Calculated properties

Ge4SeS3 (P-1), Ta on Ge's site, an ordered alloy, on the 2i site with 3 S neighbours at a mean 2.44 Å by HSE06 → distance from the Ta atom to its nearest neighbour, S (charge 0) 2.49 Å, displacement of the Ta atom from the lattice site (charge 0) 0.81 Å, distance from the Ta atom to its nearest neighbour, S (charge -1) 2.46 Å, displacement of the Ta atom from the lattice site (charge -1) 0.82 Å, distance from the Ta atom to its nearest neighbour, S (charge -2) 2.46 Å, displacement of the Ta atom from the lattice site (charge -2) 0.86 Å